Simulation summary

DD-PBE0 on HSE06 geometries gives the Ca$_{\mathrm{Ga}}$–Li$_{\mathrm{i}}$ center in beta-Ga$_2$O$_3$ in C2/m, No. 12 (charge +1, spin 1/2, on the Ga site with 6 O at a mean 2.00 Å, about C1 symmetry, nucleus: Ca with 6 O at 2.14 to 2.31 Å, part of the defect, 2.31 Å from the atom with the most spin) a ⁴³Ca quadrupolar coupling constant C$_Q$ of -4.00 MHz and a Voronoi atomic spin population ρ of -0.001 electrons.

PBEsol on HSE06 geometries predicts that the Ca$_{\mathrm{Ga}}$–In$_{\mathrm{Ga}}$ center in GaN (charge +1, spin 1, about Cs symmetry, nucleus: Ca with 5 N at 2.19 to 2.90 Å, part of the defect, 2.26 Å from the atom with the most spin) has a ⁴³Ca quadrupolar coupling constant C$_Q$ of 2.06 MHz and a Voronoi atomic spin population ρ of 0.056 electrons.

r2SCAN on HSE06 geometries predicts that the Ca$_{\mathrm{Al}}$–F$_{\mathrm{O}}$ center in α-Al$_2$O$_3$ (charge +1, spin 1/2, about C1 symmetry, nucleus: Ca with 5 O at 2.07 to 2.30 Å and 1 F at 2.10 Å, part of the defect, 4.06 Å from the atom with the most spin) (remark: the sign means little, as η is near 1) has a ⁴³Ca quadrupolar coupling constant C$_Q$ of 3.45 MHz.

PBEsol on HSE06 geometries predicts that Ca on Al's site next to Ca on Al's site in wurtzite AlN in P63mc (charge -1, spin 1/2, about Cs symmetry, nucleus: Ca with 4 N at 2.18 to 2.24 Å, part of the defect, 2.21 Å from the atom with the most spin) has a ⁴³Ca quadrupolar coupling constant C$_Q$ of -3.24 MHz and a Voronoi atomic spin population ρ of 0.037 electrons.